Crystal, Symmetry, System, Functional, Remark, "Final-state energy E_FS for CH4 dissociation (adjacent fragments, RPBE) [eV]"
Ta5Ni8, R-3m, (0001) surface, RPBE, "on the second side of (0001), next to Ni and Ta", -0.37
hexagonal rhenium diboride(10-10) slab, -, -, RPBE, "on (10−10), nearest to B", -0.41